Calculated properties

Calculations on the reaction O-H* + SiMe2Cl2 → O-SiMe2Cl* + HCl (SiMe2Cl2 = dichlorodimethylsilane) on amorphous SiO2 surface bearing 4.1 OH groups per nm² (lateral cell area: 1.45 nm²) with r²SCAN+rVV10 (remark: one patch of a glass that a learned potential made; the reference surface relaxed to a lower form; the slab has a lower form) yield a H–Cl separation at the saddle point for the bond that forms of 2.37 Å, a Si–O separation at the saddle point for the bond that forms of 2.00 Å, a d_TS(O–H) of the bond cleaved in the reaction of 1.00 Å, a d_TS(Si–Cl) of the bond cleaved in the reaction of 2.30 Å, a lower bound on the saddle-point imaginary frequency of 48 cm⁻¹ and a zero-point energy difference between the transition state and the separated reactants of 0.03 eV. With r²SCAN+rVV10, we obtain for the reaction O-H* + MoO2Cl2 → O-MoO2Cl* + HCl (first ligand exchange) on Si(100)-(2×1) with each dimer carrying OH on one atom and H on the other, OH always on the same side of the row (1.18 nm² slab cell) a R(H-Cl) in the transition-state geometry, new bond of 1.42 Å, a R(Mo-O) in the transition-state geometry, new bond of 2.01 Å, a TS bond length of the O–H bond that is cleaved of 1.39 Å, a TS bond length of the Mo–Cl bond that is cleaved of 2.80 Å and a minimum possible magnitude of the imaginary frequency at the saddle point of 343 cm⁻¹. Calculations on the reaction MoO2Cl* + H2 → MoHO2* + HCl on TiN(111), with a full layer of O in the places of the next N, and H on one O in three, carrying the product of O-H* + MoO2Cl2 → O-MoO2Cl* + HCl (0.93 nm² cell) with r²SCAN+rVV10 (remark: a structure isn't fully relaxed) yield a H–Cl separation at the saddle point for the bond that forms of 1.34 Å, a Mo–H separation at the saddle point for the bond that forms of 1.77 Å, a transition-state distance of the cleaved H-H bond of 1.46 Å and a lower bound on the saddle-point imaginary frequency of 465 cm⁻¹. With r²SCAN+rVV10, we obtain for the reaction O-H* + MoO2Cl2 → O-MoO2Cl* + HCl on amorphous Ta2O5 with 4.7 OH per nm² (1.27 nm² cell) (remark: one patch of a glass that a learned potential made; other bonds change too; the slab has a lower form) a H–Cl separation at the saddle point for the bond that forms of 1.46 Å, a Mo–O separation at the saddle point for the bond that forms of 1.83 Å, a d_TS(O–H) of the bond cleaved in the reaction of 1.34 Å, a d_TS(Mo–Cl) of the bond cleaved in the reaction of 3.61 Å and a lower bound on the saddle-point imaginary frequency of 232 cm⁻¹.